Simulation summary

crystal  space group  case  expt.  functional  result
CrP  P-6m2  -  -  DFT (r2SCAN)  root-mean-square Fermi velocity 4.36 10⁵ m/s; plasma frequency along a 4.25 eV; plasma frequency along b 4.25 eV; plasma frequency along c 4.58 eV
Mn5FeBi3Sb3  R3  -  -  DFT (r2SCAN)  density 8.14 g/cm³; energy above competing phases 69 meV/atom; cohesive energy 3.00 eV/atom; states at Fermi level 0.36 per eV per atom
Bi6Mo2TeO18  P1  -  -  r²SCAN, at 0 K, by one route  spontaneous polarisation 60.2 μC/cm²
AlB2-type MgB2  P6/mmm  -  density = 2.63 g/cm³ (hexagonal, theoretical density), cohesive energy = 323.3 kcal/mol (derived from formation enthalpy at 298 K)  DFT (r2SCAN)  density 2.66 g/cm³; energy above competing phases -29 meV/atom; cohesive energy 4.88 eV/atom; states at Fermi level 0.22 per eV per atom
MgAgSb  I-4c2  -  -  r²SCAN with the gap of HSE06, with independent particles  film's extinction coefficient k at 365 nm 3.56; film's refractive index n at 365 nm 3.14
ordered Sn0.5Ge0.5Te  Cm  -  -  DFT (r2SCAN)  formation energy -0.14 eV per atom
TmTh2Pt2AgSn3  P3m1  carriers: holes  -  PBEsol, with HSE06's band energies  acoustic phonons' share of the holes' resistance, to the nearest 5% 25 %; holes' density-of-states mass on HSE06's bands 0.79 mₑ
VW2Se2S2  P-1  -  -  hybrid DFT (HSE06)  theoretical least direct gap 0.76 eV